formula, case, method, remark, result
monoclinic HfO2, "S–Ti complex (SO–TiHf), charge +1, spin 1/2, on the O site with 3 Hf at a mean 2.08 Å, about C1 symmetry, nucleus: O with 3 Hf at 2.12 to 2.24 Å and 1 Ti at 2.45 Å, 2.72 Å from the atom with the most spin", DD-PBE0 on HSE06 geometries, this charge is never the stable one, isotropic ¹⁷O hyperfine coupling a -6.48 MHz; axial ¹⁷O hyperfine coupling b (A∥ = a + 2b) -4.37 MHz; quadrupole coupling eQVzz/h of ¹⁷O 0.46 MHz; net spin on the atom (in its Voronoi cell) 0.027 electrons
amorphous Ga-Zn oxide (Ga:Zn = 1:1), "O atom (bonded to 1 Ga and 2 Zn; 3.81 Å from the defect) at interstitial H (charge +1; as a hydroxyl; nearest metals Ga at 2.4 Å, Zn at 2.6 Å, Ga at 3.2 Å, Zn at 3.4 Å and Zn at 3.6 Å)", DFT-r2SCAN, such values missed their lab check; a learned potential made the glass; includes a lasting rearrangement of the glass, quadrupole coupling C_Q of ¹⁷O 5.14 MHz; field-gradient asymmetry η 0.64
monoclinic (P21/c) Hf0.5Zr0.5O2 with Sc on 12.5% of the cation sites and compensating vacancies on 3.12% of the O sites, "clamped to the polar phase's (001) plane at -2% biaxial strain, in its own lowest orientation, one quasi-random Hf14Zr14Sc4O62 cell", HSE06 on r²SCAN+rVV10 geometries, not checked against measurements; the polar phase is strongly distorted, energy relative to the polar Pca21 film -35.1 meV per formula unit
single W adatom on a single pseudomorphic layer of Rh on Ir(111), -, transition-state theory on RPBE with r²SCAN+rVV10's prefactor, not checked against measurements; the added element's arrangement is assumed, rate per path of hopping in the easiest direction (25 °C) 4000 s⁻¹; rate per path of hopping in the easiest direction (100 °C) 240000 s⁻¹; rate per path of hopping in the easiest direction (250 °C) 2.6e+07 s⁻¹; rate per path of hopping in the easiest direction (400 °C) 3.4e+08 s⁻¹
clean (0001) surface of ruthenium, "band of the bend of CH bonded to two C and Ru (mixed with the C-C stretch of CH bonded to two C and Ru; the highest in wavenumber of 6 such; 2 modes per cell) at the reacting site before the step C5H5* + H* → CpH (earlier: CpH dissociates at a bond to H), 1.0 nm² cell", DFT-PBEsol, not checked against measurements, "infrared intensity (per cell, field normal to the surface) 0.1 km/mol"
a single Zn adatom on W(110), -, RPBE, the same calculation in r2SCAN+rVV10 missed its lab check on barriers, hopping diffusion barrier in the easiest direction 0.216 eV
zinc-blende GaP, "interstitial B atom (B_i), in the lowest form on its migration path", DFT-HSE06, a rival form or path lies close; not checked against measurements, "lowest principal value of the elastic dipole (positive if it expands the crystal) (charge -1, Fermi level at the valence band top) -2.4 eV; middle principal value of the elastic dipole (positive if it expands the crystal) (charge -1, Fermi level at the valence band top) 1.2 eV; highest principal value of the elastic dipole (positive if it expands the crystal) (charge -1, Fermi level at the valence band top) 18.4 eV"
O-atom transfer PtCl2(CO)2(g) + N2O(g) → PtOCl2(CO)2(g) + N2(g), -, transition-state theory with Eckart tunneling on PW6B95-D3(BJ)//ωB97X-D3(BJ), "the same calculation in ωB97M-V missed its lab check on rates; a lower saddle may exist; needs a change of spin, so may be far slower; a path in another spin may be far faster; strong spin-orbit coupling is left out; a far lower saddle may exist", "log10 of the rate constant in cm³ molecule⁻¹ s⁻¹ (100 °C, triplet path, high-pressure limit) -56.1; log10 of the rate constant in cm³ molecule⁻¹ s⁻¹ (200 °C, triplet path, high-pressure limit) -46.8; log10 of the rate constant in cm³ molecule⁻¹ s⁻¹ (300 °C, triplet path, high-pressure limit) -40.8; log10 of the rate constant in cm³ molecule⁻¹ s⁻¹ (400 °C, triplet path, high-pressure limit) -36.5"